Crystal; Space group; System; Theory; Remark; Result
anatase TiO2; I41/amd; Mn on Ti's site, net spin 3 μB at charge 0 and 4 μB at charge -1; HISS; this method missed its lab check; "E(0/-1) - E_VBM 2.48 eV; E_CBM - E(0/-1) 1.98 eV"
Ga₇AlAs₈; No. 216; Ge_Ga defect, ordered alloy, Wyckoff position 4a, coordinated by 4 As at an average distance of 2.46 Å; DD-RSH-CAM; "spin-orbit coupling matters here, and is left out; a less sure level; may be too deep; this method missed its lab check"; "E(+1/0) - E_VBM 1.66 eV; E_CBM - E(+1/0) 0.05 eV"
alpha-Al₂O₃; -; Si_Al defect, total magnetic moment 1 μB for q = 0 and 0 μB for q = -1, metastable configuration at q = 0; DD-r²SCAN; "it has rearranged away from the named sites; one charge is never the lowest (negative U)"; "E(0/-1) - E_VBM 6.99 eV; E_CBM - E(0/-1) 3.16 eV"
monoclinic Ga₂O₃; -; (Zn_Ga + Ge_Ga) complex, most favourable atomic arrangement for each defect charge; r2SCAN meta-GGA; "the pair may not be bound; one charge would lose its carrier to a band; not checked against measurements"; "E(+2/+1) - E_VBM -0.33 eV; pressure coefficient of the (+2/+1) transition level relative to the valence band maximum -4 meV/GPa; linear pressure coefficient of E_CBM − ε(+2/+1) 49 meV/GPa"